At the ωB97X-D3(BJ) level, gaseous LaMe (name: methyllanthanum) shows a zero-point energy of 0.877 eV, a min. harmonic vib. freq. of 272 cm^-1 and a highest ν_harm of 3090 cm^-1.
According to ωB97X-D3(BJ), gaseous SnMeI2 (name: diiodo(methyl)tin) has a zero-point energy of 1.017 eV, a min. harmonic vib. freq. of 55 cm^-1 and a highest ν_harm of 3194 cm^-1.
According to ωB97X-D3(BJ), gaseous Mo(NtBu)H (name: (tert-butylimido)hydridomolybdenum) has a zero-point energy of 3.592 eV.
According to ωB97X-D3(BJ), gaseous Os(OH)4 (name: tetrahydroxoosmium) (remark: a ground state's spin is unsure) has a zero-point energy of 1.478 eV.
At the ωB97X-D3(BJ) level, gaseous AsH(OMe)⁻ (singlet, anion of: hydrido(methoxo)arsenic) shows a zero-point energy of 1.297 eV, a min. harmonic vib. freq. of 175 cm^-1 and a highest ν_harm of 3000 cm^-1.
According to ωB97X-D3(BJ), gaseous GeH2Cl (name: chlorogermyl radical) has a zero-point energy of 0.423 eV.
At the ωB97X-D3(BJ) level, gaseous ZnCl(OSiH3)⁻ (doublet, anion of: chloro(siloxo)zinc) shows a zero-point energy of 0.800 eV, a min. harmonic vib. freq. of 44 cm^-1 and a highest ν_harm of 2168 cm^-1.
At the ωB97X-D3(BJ) level, gaseous MoO(OH)⁻ (triplet, anion of: hydroxooxomolybdenum) shows a zero-point energy of 0.401 eV.
According to ωB97X-D3(BJ), gaseous SnCl3(OPh)⁻ (doublet, anion of: trichloro(phenoxo)tin) has a zero-point energy of 2.655 eV.
According to ωB97X-D3(BJ), gaseous In(C5Me5)Me (name: methyl(pentamethylcyclopentadienyl)indium) has a zero-point energy of 6.990 eV.
According to ωB97X-D3(BJ), gaseous IrBr3⁺ (quartet, cation of: iridium tribromide) (remark: a ground state's spin is unsure) has a zero-point energy of 0.072 eV.
According to ωB97X-D3(BJ), gaseous GeH2Br (name: bromogermyl radical) has a zero-point energy of 0.413 eV.
At the ωB97X-D3(BJ) level, gaseous BMe3(NCMe) (name: (acetonitrile)trimethylboron) shows a zero-point energy of 4.442 eV.
According to ωB97X-D3(BJ), gaseous SiMe3(nPr) (name: trimethyl(propyl)silane) has a zero-point energy of 5.606 eV.
At the ωB97X-D3(BJ) level, gaseous AsH2Br⁺ (doublet, cation of: bromoarsine) shows a zero-point energy of 0.446 eV.
At the ωB97X-D3(BJ) level, gaseous Ta(OMe)5 (name: pentamethoxotantalum) shows a zero-point energy of 5.728 eV.
According to ωB97X-D3(BJ), gaseous CH2=NH (name: methanimine) has a zero-point energy of 1.097 eV, a min. harmonic vib. freq. of 1081 cm^-1 and a highest ν_harm of 3479 cm^-1.
According to ωB97X-D3(BJ), gaseous PtF5⁻ (singlet, anion of: platinum pentafluoride) has a zero-point energy of 0.277 eV, a min. harmonic vib. freq. of 106 cm^-1 and a highest ν_harm of 694 cm^-1.
According to ωB97X-D3(BJ), gaseous CS2 (name: carbon disulfide) has a zero-point energy of 0.195 eV.
According to ωB97X-D3(BJ), gaseous La(OMe)2⁺ (singlet, cation of: dimethoxolanthanum) has a zero-point energy of 2.260 eV.
At the ωB97X-D3(BJ) level, gaseous HfF2(NH3)⁻ (doublet, in loosely held pieces, anion of: amminedifluorohafnium) shows a zero-point energy of 1.052 eV and a highest ν_harm of 3602 cm^-1.
At the ωB97X-D3(BJ) level, gaseous SnMe3(OSiH3)⁺ (doublet, cation of: trimethyl(siloxo)tin) shows a zero-point energy of 3.702 eV.
According to ωB97X-D3(BJ), gaseous SnHF2⁺ (singlet, cation of: difluorohydridotin) has a zero-point energy of 0.287 eV.
At the ωB97X-D3(BJ) level, gaseous Zr(MeCp)2Me(OMe)⁻ (doublet, anion of: methoxo(methyl)bis(methylcyclopentadienyl)zirconium) (remark: the ion is at best metastable) shows a zero-point energy of 8.140 eV.